Computed values

Q: What does LDA give for a Sb dopant on a Sn site (site 2 of 3) in tin telluride (Sn5Te7) (P-3m1) (1 of 15 replaced) (remark: doubtful: it includes the strain energy of another functional's geometry)?
A: The substitution energy is 0.25 eV.

Task: estimate the HSE06 result for a K dopant on a La site in La3TiBi5 intermetallic (P63/mcm) (1 of 12 replaced).
Answer: substitution energy 2.23 eV

Q: What does HSE06 give for a Cu dopant on a Rh site (site 2 of 2) in hafnium rhodium antimonide (HfRh6Sb) (P4/mmm) (1 of 24 replaced) (remark: doubtful: it includes the strain energy of another functional's geometry)?
A: The substitution energy is 0.81 eV.

Task: estimate the PBEsol result for an As dopant on an In site in L12 Pt3In (Pm-3m) (1 of 8 replaced).
Answer: substitution energy 1.12 eV

Q: What does PBEsol give for Ta substituting for Pd in kotulskite (PdTe) (P63/mmc) (1 in 16)?
A: The substitution energy is 1.06 eV.

Q: What does r2SCAN give for a Pb dopant on an In site (8-fold site) in indium aluminum arsenide (InAlAs2) (Amm2) (1 of 12 replaced)?
A: The substitution energy is 0.10 eV.

Task: estimate the HSE06 result for Ga substituting for Si in Pt5AgSi (P4/mmm) (1 in 4) (remark: doubtful: it includes the strain energy of another functional's geometry).
Answer: substitution energy 1.25 eV

Task: estimate the r2SCAN result for P substituting for O (2-fold site) in NaInGe2O6 (C2/c) (1 in 24).
Answer: substitution energy 5.27 eV